crystal; space group; case; functional; computed band gap [eV]; experimental value
orthorhombic PtPdGe₂ (platinum palladium germanide); #26; +2% strain applied along the [001] axis; PBEsol; 0.00; -
layered hexagonal scandium nitride; -; -; r2SCAN0; 2.49; ScN (Fm-3m): band gap 0.9 eV
Co2Ni3Si10; R-3m; -0.8% biaxial strain in the (0001) plane; PBE; 0.00; -
monoclinic RuNiGe₂ (ruthenium nickel germanide); #4; (010) biaxial strain, ε_∥ = +3%, ε_⊥ = 0; AM05; 0.00; -
orthorhombic TaW₂MoS₈ (tantalum tungsten molybdenum sulfide); #25; cell parameters taken from TaW₂MoSe₈; rev-vdW-DF2; 0.00; -
tetragonal YAlN₂ (yttrium aluminum nitride); #123; cell parameters taken from YScN₂; HSE06; 0.96; -
hexagonal TiSiC₂; #186; -; GW (G0W0 from PBE); 1.67; -
trigonal Mg₄S₃Te; #156; -; HSE06; 2.27; -